Crystal	System	Theory	Remark	ΔEB(O 1s, initial state) with respect to the pristine-film O average [eV]	Initial-state O 1s core-level binding energy shift relative to the same atom in the defect-free structure [eV]
amorphous Ga-Zn oxide (Ga:Zn = 5:1)	O atom (bonded to 3 Ga; 2.73 Å from the defect) (the higher in shift of 2 such) at an O vacancy with one H 2.9 Å away (charge -1; as H on metal; the missing O was bonded to 3 Ga; the metals nearest to the vacant site are Ga at 1.5 Å, Ga at 1.6 Å, Ga at 2.1 Å, Ga at 3.1 Å and Ga at 3.5 Å)	r2SCAN meta-GGA	not checked against measurements; a learned potential made the glass; metals trap two of the electrons; without the cell's charged background, about 0.2 eV higher per unit of positive charge; with the core hole its sign may differ	0.04	-0.19
a-In-Zn-O (cation ratio In:Zn = 1:3)	O atom (bonded to 1 In and 3 Zn; 2.92 Å from the defect) at an O vacancy holding one H (charge +1; as H on metal; the missing O was bonded to 4 Zn; nearest metals Zn at 1.9 Å, Zn at 2.0 Å, Zn at 2.1 Å, Zn at 2.7 Å and Zn at 3.4 Å)	r2SCAN meta-GGA	not checked against measurements; a learned potential made the glass; without the cell's charged background, about 0.2 eV higher per unit of positive charge; with the core hole its sign may differ	-0.07	0.07
amorphous 2:1:2 indium-gallium-zinc oxide	O atom (bonded to 2 In, 1 Ga and 1 Zn; 3.70 Å from the defect) at interstitial H (charge +1; as a hydroxyl; nearest metals Zn at 2.5 Å, In at 2.6 Å, In at 2.7 Å, Zn at 2.9 Å and In at 3.1 Å)	r2SCAN meta-GGA	not checked against measurements; a learned potential made the glass; without the cell's charged background, about 0.2 eV higher per unit of positive charge; with the core hole its sign may differ	0.00	0.15
amorphous In-Ga-Zn oxide (In:Ga:Zn = 1:3:6)	O atom (bonded to 2 Ga and 1 Zn; 2.48 Å from the defect) at an O vacancy (charge 0; the missing O was bonded to 1 Ga and 3 Zn; nearest metals Ga at 1.4 Å, Zn at 1.7 Å, Zn at 1.8 Å, Zn at 2.5 Å and Zn at 3.5 Å)	r2SCAN meta-GGA	not checked against measurements; a learned potential made the glass; with the core hole its sign may differ	-0.53	-0.34
amorphous In-Ga oxide (In:Ga = 2:1)	O atom (bonded to 4 In; 3.87 Å from the defect) at interstitial H (charge +1; as a hydroxyl; nearest metals In at 2.6 Å, In at 2.6 Å, In at 2.8 Å, Ga at 2.8 Å and Ga at 3.0 Å)	r2SCAN meta-GGA	not checked against measurements; a learned potential made the glass; without the cell's charged background, about 0.2 eV higher per unit of positive charge; with the core hole its sign may differ	-0.05	0.03
a-Ga-Zn-O (cation ratio Ga:Zn = 1:5)	O atom (bonded to 4 Zn; 3.72 Å from the defect) at an O vacancy (charge 0; the missing O was bonded to 2 Ga and 1 Zn; nearest metals Ga at 1.6 Å, Ga at 1.8 Å, Zn at 2.5 Å, Zn at 3.0 Å and Zn at 3.4 Å)	r2SCAN meta-GGA	not checked against measurements; a learned potential made the glass; with the core hole its sign may differ	0.38	-0.01
amorphous Ga₂O₃	O atom (bonded to 3 Ga; 2.83 Å from the defect) at an O vacancy holding two H (charge 0; as two H on metals; the missing O was bonded to 3 Ga; nearest metals Ga at 1.9 Å, Ga at 2.2 Å, Ga at 2.6 Å, Ga at 2.7 Å and Ga at 2.9 Å)	r2SCAN meta-GGA	not checked against measurements; a learned potential made the glass; with the core hole its sign may differ	-0.15	-0.16
a-In-Zn-O (cation ratio In:Zn = 2:1)	O atom (bonded to 2 In and 1 Zn; 3.79 Å from the defect) at interstitial H (charge -1; as a hydroxyl; nearest metals In at 2.4 Å, In at 2.5 Å, In at 2.6 Å, Zn at 2.6 Å and In at 2.9 Å)	r2SCAN meta-GGA	not checked against measurements; a learned potential made the glass; the structure isn't a minimum in HSE06; it may ionize in a larger cell; metals trap two of the electrons, and in HSE06 such forms are almost never as stable as charge +1; includes a lasting rearrangement of the glass; without the cell's charged background, about 0.2 eV higher per unit of positive charge; with the core hole its sign may differ	-0.53	0.16
a-In-Ga-O (cation ratio In:Ga = 1:5)	O atom (neighbours Ga at 1.81 Å (which has 4 O), In at 2.18 Å (6 O), In at 2.32 Å (5 O); 3.13 Å from the defect) at an O vacancy holding one H (charge -1; as H on metal; the missing O was bonded to 1 In and 2 Ga; nearest metals Ga at 1.7 Å, In at 1.9 Å, Ga at 2.1 Å, Ga at 3.1 Å and Ga at 3.6 Å)	r2SCAN meta-GGA	not checked against measurements; a learned potential made the glass; metals trap two of the electrons, and in HSE06 such forms are almost never as stable as charge +1; without the cell's charged background, about 0.2 eV higher per unit of positive charge; with the core hole its sign may differ	-0.64	-1.12
amorphous 5:1:6 indium-gallium-zinc oxide	O atom (bonded to 1 In and 3 Zn; 3.40 Å from the defect) at an O vacancy holding two H (charge +2; as one H on metal and a hydroxyl; the missing O was bonded to 1 In and 2 Zn; nearest metals Zn at 1.9 Å, Zn at 2.0 Å, In at 2.2 Å, Zn at 2.7 Å and Zn at 3.1 Å)	r2SCAN meta-GGA	not checked against measurements; a learned potential made the glass; without the cell's charged background, about 0.2 eV higher per unit of positive charge; with the core hole its sign may differ	-0.32	-0.10
amorphous 1:1:2 indium-gallium-zinc oxide	O atom (bonded to 1 In, 1 Ga and 2 Zn; to 1 In, 1 Ga and 1 Zn without the defect; 2.77 Å from the defect) at an O vacancy with one H 2.1 Å away (charge -1; as H on metal; the missing O was bonded to 2 Ga and 1 Zn; the metals nearest to the vacant site are Ga at 1.4 Å, Ga at 1.4 Å, Zn at 2.1 Å, In at 3.1 Å and Zn at 3.1 Å)	r2SCAN meta-GGA	not checked against measurements; a learned potential made the glass; metals trap two of the electrons, and in HSE06 such forms are almost never as stable as charge +1; without the cell's charged background, about 0.2 eV higher per unit of positive charge; with the core hole its sign may differ	-0.12	0.07
amorphous In-Ga-Zn oxide (In:Ga:Zn = 5:1:3)	O atom (bonded to 4 In; 3.99 Å from the defect) at an O vacancy holding one H (charge +1; as H on metal; the missing O was bonded to 3 In and 1 Zn; nearest metals Zn at 1.9 Å, In at 2.1 Å, In at 2.2 Å, In at 2.8 Å and Zn at 3.0 Å)	r2SCAN meta-GGA	not checked against measurements; a learned potential made the glass; without the cell's charged background, about 0.2 eV higher per unit of positive charge; with the core hole its sign may differ	0.15	0.09
amorphous 4:1:1 indium-gallium-zinc oxide	O atom (bonded to 3 In and 1 Zn; to 3 In and 2 Zn without the defect; 3.38 Å from the defect) at interstitial H (charge -1; as a hydroxyl; nearest metals Zn at 2.5 Å, In at 2.5 Å, In at 2.7 Å, In at 2.8 Å and In at 3.0 Å)	r2SCAN meta-GGA	not checked against measurements; a learned potential made the glass; metals trap two of the electrons, and in HSE06 such forms are almost never as stable as charge +1; includes a lasting rearrangement of the glass; without the cell's charged background, about 0.2 eV higher per unit of positive charge; with the core hole its sign may differ	-0.27	-0.22
a-In-Ga-O (cation ratio In:Ga = 3:1)	O atom (bonded to 2 In and 1 Ga; 3.62 Å from the defect) at an O vacancy (charge +2; the missing O was bonded to 2 In and 2 Ga; nearest metals Ga at 2.2 Å, Ga at 2.3 Å, In at 2.3 Å, In at 2.4 Å and Ga at 3.6 Å)	r2SCAN meta-GGA	not checked against measurements; a learned potential made the glass; without the cell's charged background, about 0.2 eV higher per unit of positive charge; with the core hole its sign may differ	0.11	0.02
a-In-Zn-O (cation ratio In:Zn = 1:2)	O atom (bonded to 1 In and 3 Zn; 3.56 Å from the defect) at an O vacancy holding one H (charge +1; as H on metal; the missing O was bonded to 4 Zn; nearest metals Zn at 1.9 Å, Zn at 1.9 Å, Zn at 2.0 Å, Zn at 2.5 Å and Zn at 3.5 Å)	r2SCAN meta-GGA	not checked against measurements; a learned potential made the glass; without the cell's charged background, about 0.2 eV higher per unit of positive charge; with the core hole its sign may differ	0.16	-0.06
a-In-Ga-O (cation ratio In:Ga = 1:2)	O atom (bonded to 3 Ga; 2.60 Å from the defect) at interstitial H (charge -1; as a hydroxyl; nearest metals Ga at 2.4 Å, Ga at 2.6 Å, In at 2.7 Å, Ga at 2.9 Å and In at 2.9 Å)	r2SCAN meta-GGA	not checked against measurements; a learned potential made the glass; metals trap two of the electrons, and in HSE06 such forms are almost never as stable as charge +1; includes a lasting rearrangement of the glass; without the cell's charged background, about 0.2 eV higher per unit of positive charge; with the core hole its sign may differ	0.45	-0.14
amorphous In₂O₃	O atom (bonded to 3 In; 1.76 Å from the defect) at interstitial H (charge -1; as a hydroxyl; nearest metals In at 2.4 Å, In at 2.6 Å, In at 2.6 Å, In at 2.9 Å and In at 2.9 Å)	r2SCAN meta-GGA	not checked against measurements; a learned potential made the glass; it may ionize in a larger cell; metals trap two of the electrons, and in HSE06 such forms are almost never as stable as charge +1; includes a lasting rearrangement of the glass; without the cell's charged background, about 0.2 eV higher per unit of positive charge; with the core hole its sign may differ	-0.26	-0.21
a-In-Ga-O (cation ratio In:Ga = 1:1)	O atom (bonded to 1 In and 2 Ga; 2.36 Å from the defect) at an O vacancy (charge +2; the missing O was bonded to 1 In and 2 Ga; nearest metals Ga at 1.9 Å, Ga at 2.1 Å, In at 2.4 Å, In at 3.4 Å and In at 3.6 Å)	r2SCAN meta-GGA	not checked against measurements; a learned potential made the glass; without the cell's charged background, about 0.2 eV higher per unit of positive charge; with the core hole its sign may differ	0.56	0.24
amorphous 3:2:1 indium-gallium-zinc oxide	O atom (bonded to 2 In and 2 Ga; 2.94 Å from the defect) at an O vacancy (charge 0; the missing O was bonded to 1 In, 1 Ga and 1 Zn; nearest metals Zn at 2.1 Å, In at 2.3 Å, Ga at 2.5 Å, Ga at 2.6 Å and Zn at 3.2 Å)	r2SCAN meta-GGA	not checked against measurements; a learned potential made the glass; with the core hole its sign may differ	0.31	-0.05
amorphous 3:1:2 indium-gallium-zinc oxide	O atom (bonded to 2 In, 1 Ga and 1 Zn; to 1 In, 2 Ga and 1 Zn without the defect; 1.47 Å from the defect) at an O vacancy (charge +2; the missing O was bonded to 2 In, 1 Ga and 1 Zn; nearest metals In at 1.9 Å, Ga at 2.0 Å, In at 2.6 Å, In at 2.9 Å and Zn at 3.2 Å)	r2SCAN meta-GGA	not checked against measurements; a learned potential made the glass; includes a lasting rearrangement of the glass; without the cell's charged background, about 0.2 eV higher per unit of positive charge; with the core hole its sign may differ	0.76	0.43
amorphous 2:3:1 indium-gallium-zinc oxide	O atom (bonded to 2 In and 2 Ga; to 1 In and 2 Ga without the defect; 3.05 Å from the defect) at an O vacancy with one H 3.0 Å away (charge -1; as H on metal; the missing O was bonded to 2 Ga and 1 Zn; the metals nearest to the vacant site are Zn at 1.8 Å, In at 2.0 Å, In at 2.5 Å, Ga at 3.3 Å and Ga at 3.5 Å)	r2SCAN meta-GGA	not checked against measurements; a learned potential made the glass; metals trap two of the electrons, and in HSE06 such forms are almost never as stable as charge +1; includes a lasting rearrangement of the glass; without the cell's charged background, about 0.2 eV higher per unit of positive charge; with the core hole its sign may differ	0.35	0.28
amorphous 2:1:3 indium-gallium-zinc oxide	O atom (bonded to 1 In, 1 Ga and 2 Zn; 2.52 Å from the defect) at an O vacancy holding one H (charge -1; as H on metal; the missing O was bonded to 2 In and 2 Zn; nearest metals Zn at 1.7 Å, In at 1.8 Å, Zn at 2.0 Å, In at 2.4 Å and In at 3.5 Å)	r2SCAN meta-GGA	not checked against measurements; a learned potential made the glass; it may ionize in a larger cell; metals trap two of the electrons, and in HSE06 such forms are almost never as stable as charge +1; without the cell's charged background, about 0.2 eV higher per unit of positive charge; with the core hole its sign may differ	-0.34	0.19
a-InGaZnO₄ at a low density of 5.24 g/cm³	O atom (bonded to 1 In and 2 Ga; to 1 In, 2 Ga and 1 Zn without the defect; 3.29 Å from the defect) at an O vacancy with one H 2.3 Å away (charge +1; as H on metal; the missing O was bonded to 1 In, 1 Ga and 1 Zn; the metals nearest to the vacant site are In at 2.1 Å, Zn at 2.4 Å, Ga at 3.3 Å, In at 3.5 Å and Zn at 3.7 Å)	r2SCAN meta-GGA	not checked against measurements; a learned potential made the glass; includes a lasting rearrangement of the glass; without the cell's charged background, about 0.2 eV higher per unit of positive charge; with the core hole its sign may differ	-0.11	-0.14
a-Ga-Zn-O (cation ratio Ga:Zn = 1:1)	O atom (bonded to 1 Ga and 2 Zn; 2.98 Å from the defect) at interstitial H (charge -1; as a hydroxyl; nearest metals Zn at 2.2 Å, Zn at 2.3 Å, Zn at 2.4 Å, Zn at 2.5 Å and Zn at 2.8 Å)	r2SCAN meta-GGA	not checked against measurements; a learned potential made the glass; metals trap two of the electrons; includes a lasting rearrangement of the glass; without the cell's charged background, about 0.2 eV higher per unit of positive charge; with the core hole its sign may differ	-0.20	-0.10
amorphous In-Zn oxide (In:Zn = 1:1)	O atom (bonded to 1 In and 3 Zn; 3.49 Å from the defect) at an O vacancy (charge 0; the missing O was bonded to 2 In and 2 Zn; nearest metals In at 1.4 Å, Zn at 1.7 Å, In at 2.6 Å, Zn at 2.7 Å and Zn at 3.0 Å)	r2SCAN meta-GGA	not checked against measurements; a learned potential made the glass; it may ionize in a larger cell; with the core hole its sign may differ	0.09	-0.18
amorphous 1:3:2 indium-gallium-zinc oxide	O atom (bonded to 1 In and 2 Ga; 3.39 Å from the defect) at interstitial H (charge -1; as a hydroxyl; nearest metals Ga at 2.3 Å, Zn at 2.5 Å, Zn at 3.0 Å, In at 3.2 Å and Zn at 3.4 Å)	r2SCAN meta-GGA	not checked against measurements; a learned potential made the glass; metals trap two of the electrons, and in HSE06 such forms are almost never as stable as charge +1; without the cell's charged background, about 0.2 eV higher per unit of positive charge; with the core hole its sign may differ	-0.27	-0.36
amorphous 10:1:1 indium-gallium-zinc oxide	O atom (bonded to 3 In; 3.56 Å from the defect) at an O vacancy (charge 0; the missing O was bonded to 2 In and 1 Ga; nearest metals Ga at 1.5 Å, In at 1.6 Å, In at 2.3 Å, In at 3.2 Å and In at 3.5 Å)	r2SCAN meta-GGA	not checked against measurements; a learned potential made the glass; with the core hole its sign may differ	0.05	0.17
a-Ga-Zn-O (cation ratio Ga:Zn = 1:2)	O atom (bonded to 2 Ga and 1 Zn; to 1 Ga and 2 Zn without the defect; 2.75 Å from the defect) at an O vacancy holding one H (charge +1; as H on metal; the missing O was bonded to 2 Ga and 1 Zn; nearest metals Zn at 1.9 Å, Ga at 2.0 Å, Ga at 2.4 Å, Zn at 3.2 Å and Ga at 3.3 Å)	r2SCAN meta-GGA	not checked against measurements; a learned potential made the glass; without the cell's charged background, about 0.2 eV higher per unit of positive charge; with the core hole its sign may differ	0.16	0.20
a-In-Zn-O (cation ratio In:Zn = 5:1)	O atom (bonded to 4 In; 3.21 Å from the defect) at an O vacancy holding two H (charge +2; as one H on metal and a hydroxyl; the missing O was bonded to 3 In; nearest metals In at 1.9 Å, In at 2.2 Å, In at 2.7 Å, In at 3.1 Å and In at 3.3 Å)	r2SCAN meta-GGA	not checked against measurements; a learned potential made the glass; without the cell's charged background, about 0.2 eV higher per unit of positive charge; with the core hole its sign may differ	0.18	0.05
amorphous 1:2:1 indium-gallium-zinc oxide	O atom (bonded to 3 In; 3.15 Å from the defect) at an O vacancy (charge +2; the missing O was bonded to 2 In, 1 Ga and 1 Zn; nearest metals In at 2.3 Å, In at 2.5 Å, Ga at 2.5 Å, Zn at 2.5 Å and In at 3.3 Å)	r2SCAN meta-GGA	not checked against measurements; a learned potential made the glass; without the cell's charged background, about 0.2 eV higher per unit of positive charge; with the core hole its sign may differ	-0.04	0.54
a-Ga-Zn-O (cation ratio Ga:Zn = 2:1)	O atom (bonded to 2 Ga and 1 Zn; to 2 Ga without the defect; 3.55 Å from the defect) at an O vacancy holding one H (charge +1; as H on metal; the missing O was bonded to 2 Ga and 1 Zn; nearest metals Ga at 1.7 Å, Zn at 3.0 Å, Ga at 3.0 Å, Ga at 3.2 Å and Ga at 3.5 Å)	r2SCAN meta-GGA	not checked against measurements; a learned potential made the glass; includes a lasting rearrangement of the glass; without the cell's charged background, about 0.2 eV higher per unit of positive charge; with the core hole its sign may differ	0.24	0.55